According to HSE06 on r2SCAN geometries, a Ga atom (neighbours O at 1.83, 1.89 and 1.90 Å; nearest metal Ga at 3.22 Å; 1.85 Å from the defect) with the most spin in its sphere at an O vacancy (charge +1; the missing O was bonded to 1 Ga and 2 Zn; nearest metals Ga at 1.9 Å, Zn at 2.3 Å, Zn at 2.5 Å, Ga at 3.3 Å and Ga at 3.5 Å) in amorphous oxide of Ga and Zn in the atomic ratio 5:1 (remark: not checked against measurements; a learned potential made the glass; this method's Ga and In couplings were 30 to 70% too small in two measured radicals; the isotropic part lacks core polarization; this form is never the stable one in HSE06) has an isotropic average Tr(A)/3 of the ⁶⁹Ga hyperfine tensor of 2472 MHz, a smallest-magnitude principal value of the ⁶⁹Ga hyperfine tensor of 2400 MHz, a principal ⁶⁹Ga hyperfine coupling constant of intermediate magnitude of 2401 MHz and a ⁶⁹Ga hyperfine principal value (largest in magnitude) of 2616 MHz. According to DFT-r2SCAN, a Ga atom (neighbours O at 1.81, 1.82 and 1.84 Å; nearest metal Ga at 2.74 Å; 2.36 Å from the defect) with the most spin in its sphere at an O vacancy (charge +1; the missing O was bonded to 3 Ga; nearest metals Ga at 1.8 Å, Ga at 2.2 Å, Ga at 2.4 Å, Ga at 3.4 Å and Ga at 3.5 Å) in amorphous oxide of In and Ga in the atomic ratio 1:5 (remark: not checked against measurements; a learned potential made the glass; this method's Ga and In couplings were 30 to 70% too small in two measured radicals; the isotropic part lacks core polarization; this form is never the stable one in HSE06) has an isotropic average Tr(A)/3 of the ⁶⁹Ga hyperfine tensor of 1089 MHz, a smallest-magnitude principal value of the ⁶⁹Ga hyperfine tensor of 1019 MHz, a principal ⁶⁹Ga hyperfine coupling constant of intermediate magnitude of 1023 MHz and a ⁶⁹Ga hyperfine principal value (largest in magnitude) of 1225 MHz. According to LAK on r2SCAN geometries, a Ga atom (neighbours O at 1.81, 1.83, 1.88 and 1.91 Å; nearest metal Zn at 2.85 Å; 4.44 Å from the defect) at an O vacancy (charge +1; the missing O was bonded to 1 Ga and 3 Zn; nearest metals Zn at 1.4 Å, Ga at 1.6 Å, Ga at 3.2 Å, Zn at 3.2 Å and Ga at 3.6 Å) in non-crystalline In–Ga–Zn oxide with [In]:[Ga]:[Zn] = 1:3:2 (remark: not checked against measurements; a learned potential made the glass; the isotropic part lacks core polarization; this form is never the stable one in HSE06) has an isotropic average Tr(A)/3 of the ⁶⁹Ga hyperfine tensor of 24.2 MHz, a smallest-magnitude principal value of the ⁶⁹Ga hyperfine tensor of 22.4 MHz, a principal ⁶⁹Ga hyperfine coupling constant of intermediate magnitude of 22.9 MHz and a ⁶⁹Ga hyperfine principal value (largest in magnitude) of 27.4 MHz. At the DFT-r2SCAN level, a Ga atom (neighbours O at 1.85, 1.86, 1.89 and 1.89 Å; nearest metal Ga at 2.95 Å; 2.96 Å from the defect) at interstitial H (charge 0; as H on metal; nearest metals Ga at 1.8 Å, Ga at 1.9 Å, Ga at 2.4 Å, Ga at 2.9 Å and Ga at 3.0 Å) in non-crystalline Ga2O3 (remark: a learned potential made the glass; the structure isn't a minimum in HSE06; this method's Ga and In couplings were 30 to 70% too small in two measured radicals; the isotropic part lacks core polarization; this form is never the stable one in HSE06) shows an isotropic average Tr(A)/3 of the ⁶⁹Ga hyperfine tensor of 38.6 MHz, a smallest-magnitude principal value of the ⁶⁹Ga hyperfine tensor of 34.4 MHz, a principal ⁶⁹Ga hyperfine coupling constant of intermediate magnitude of 34.6 MHz and a ⁶⁹Ga hyperfine principal value (largest in magnitude) of 46.7 MHz. According to LAK on r2SCAN geometries, a Ga atom (neighbours O at 1.78, 1.85 and 1.89 Å; nearest metal Ga at 3.00 Å; 1.9 Å from the defect) with the most spin in its sphere at an O vacancy (charge +1; the missing O was bonded to 1 In, 1 Ga and 2 Zn; nearest metals Ga at 1.9 Å, Zn at 2.2 Å, Zn at 2.3 Å, In at 2.5 Å and Zn at 3.3 Å) in non-crystalline InGaZnO4 (remark: not checked against measurements; a learned potential made the glass; it may ionize in a larger cell; the isotropic part lacks core polarization; this form is never the stable one in HSE06) has an isotropic average Tr(A)/3 of the ⁶⁹Ga hyperfine tensor of 1690 MHz, a smallest-magnitude principal value of the ⁶⁹Ga hyperfine tensor of 1625 MHz, a principal ⁶⁹Ga hyperfine coupling constant of intermediate magnitude of 1627 MHz and a ⁶⁹Ga hyperfine principal value (largest in magnitude) of 1819 MHz. According to HSE06 on r2SCAN geometries, a Ga atom (neighbours O at 1.88, 1.91 and 1.96 Å; nearest metal Zn at 2.94 Å; 1.93 Å from the defect) with the most spin in its sphere at an O vacancy (charge +1; the missing O was bonded to 1 In, 1 Ga and 1 Zn; nearest metals Ga at 1.9 Å, Zn at 2.0 Å, In at 2.9 Å, Ga at 3.1 Å and Ga at 3.2 Å) in non-crystalline In–Ga–Zn oxide with [In]:[Ga]:[Zn] = 1:2:1 (remark: not checked against measurements; a learned potential made the glass; this method's Ga and In couplings were 30 to 70% too small in two measured radicals; the isotropic part lacks core polarization; this form is never the stable one in HSE06) has an isotropic average Tr(A)/3 of the ⁶⁹Ga hyperfine tensor of 2384 MHz, a smallest-magnitude principal value of the ⁶⁹Ga hyperfine tensor of 2312 MHz, a principal ⁶⁹Ga hyperfine coupling constant of intermediate magnitude of 2313 MHz and a ⁶⁹Ga hyperfine principal value (largest in magnitude) of 2525 MHz. At the LAK on r2SCAN geometries level, a Ga atom (neighbours O at 1.86, 1.87 and 1.87 Å; nearest metal Ga at 2.80 Å; 1.91 Å from the defect) with the most spin in its sphere at an O vacancy (charge +1; the missing O was bonded to 1 In and 2 Ga; nearest metals Ga at 1.9 Å, Ga at 2.0 Å, In at 2.5 Å, In at 2.9 Å and Ga at 3.2 Å) in amorphous oxide of In and Ga in the atomic ratio 1:1 (remark: not checked against measurements; a learned potential made the glass; it may ionize in a larger cell; the isotropic part lacks core polarization; this form is never the stable one in HSE06) shows an isotropic average Tr(A)/3 of the ⁶⁹Ga hyperfine tensor of 1359 MHz, a smallest-magnitude principal value of the ⁶⁹Ga hyperfine tensor of 1294 MHz, a principal ⁶⁹Ga hyperfine coupling constant of intermediate magnitude of 1301 MHz and a ⁶⁹Ga hyperfine principal value (largest in magnitude) of 1480 MHz. According to DFT-r2SCAN, a Ga atom (neighbours O at 1.85, 1.85 and 1.95 Å; nearest metal Ga at 3.12 Å; 1.79 Å from the defect) with the most spin in its sphere at an O vacancy (charge +1; the missing O was bonded to 2 Ga and 1 Zn; nearest metals Ga at 1.8 Å, Zn at 2.4 Å, Ga at 3.0 Å, Ga at 3.1 Å and Ga at 3.2 Å) in amorphous Ga-Zn oxide (Ga:Zn = 2:1) (remark: not checked against measurements; a learned potential made the glass; this method's Ga and In couplings were 30 to 70% too small in two measured radicals; the isotropic part lacks core polarization; this form is never the stable one in HSE06) has an isotropic average Tr(A)/3 of the ⁶⁹Ga hyperfine tensor of 3353 MHz, a smallest-magnitude principal value of the ⁶⁹Ga hyperfine tensor of 3271 MHz, a principal ⁶⁹Ga hyperfine coupling constant of intermediate magnitude of 3273 MHz and a ⁶⁹Ga hyperfine principal value (largest in magnitude) of 3516 MHz. At the DFT-r2SCAN level, a Ga atom (neighbours O at 1.87, 1.88 and 1.97 Å; nearest metal Ga at 2.63 Å; 1.12 Å from the defect) with the most spin in its sphere at an O vacancy (charge +1; the missing O was bonded to 2 Ga and 1 Zn; nearest metals Ga at 1.1 Å, Ga at 2.1 Å, Zn at 2.4 Å, Zn at 3.1 Å and Zn at 3.6 Å) in non-crystalline In–Ga–Zn oxide with [In]:[Ga]:[Zn] = 1:3:6 (remark: not checked against measurements; a learned potential made the glass; this method's Ga and In couplings were 30 to 70% too small in two measured radicals; the isotropic part lacks core polarization; this form is never the stable one in HSE06) shows an isotropic average Tr(A)/3 of the ⁶⁹Ga hyperfine tensor of 914 MHz, a smallest-magnitude principal value of the ⁶⁹Ga hyperfine tensor of 850 MHz, a principal ⁶⁹Ga hyperfine coupling constant of intermediate magnitude of 858 MHz and a ⁶⁹Ga hyperfine principal value (largest in magnitude) of 1033 MHz. According to LAK on r2SCAN geometries, a Ga atom (neighbours O at 1.80, 1.84, 1.87 and 1.87 Å; nearest metal Zn at 2.93 Å; 4.58 Å from the defect) at an O vacancy (charge +1; the missing O was bonded to 2 Ga and 1 Zn; nearest metals Ga at 1.8 Å, Zn at 2.5 Å, Ga at 2.7 Å, Zn at 3.6 Å and Ga at 3.7 Å) in amorphous oxide of Ga and Zn in the atomic ratio 1:1 (remark: not checked against measurements; a learned potential made the glass; the isotropic part lacks core polarization; this form is never the stable one in HSE06) has an isotropic average Tr(A)/3 of the ⁶⁹Ga hyperfine tensor of 63.2 MHz, a smallest-magnitude principal value of the ⁶⁹Ga hyperfine tensor of 59.9 MHz, a principal ⁶⁹Ga hyperfine coupling constant of intermediate magnitude of 60.0 MHz and a ⁶⁹Ga hyperfine principal value (largest in magnitude) of 69.6 MHz. At the DFT-r2SCAN level, a Ga atom (neighbours O at 1.89, 1.89, 1.92, 2.01 and 2.02 Å; H at 2.14 Å; nearest metal Ga at 2.91 Å; 2.14 Å from the defect) at interstitial H (charge 0; as H on metal; nearest metals Zn at 2.0 Å, Ga at 2.1 Å, Ga at 2.6 Å, Ga at 2.9 Å and Ga at 3.2 Å) in non-crystalline In–Ga–Zn oxide with [In]:[Ga]:[Zn] = 1:4:1 (remark: a learned potential made the glass; this method's Ga and In couplings were 30 to 70% too small in two measured radicals; the isotropic part lacks core polarization; this form is never the stable one in HSE06) shows an isotropic average Tr(A)/3 of the ⁶⁹Ga hyperfine tensor of -97.0 MHz, a smallest-magnitude principal value of the ⁶⁹Ga hyperfine tensor of -90.0 MHz, a principal ⁶⁹Ga hyperfine coupling constant of intermediate magnitude of -99.0 MHz and a ⁶⁹Ga hyperfine principal value (largest in magnitude) of -100 MHz.